Formula  Space group  Case  Functional  Calculated minimum direct band gap [eV]
Al2 Ca1 Hf1 O6  Imm2, no. 44  +1.2% uniaxial strain along [100]  HSE06@PBE  6.055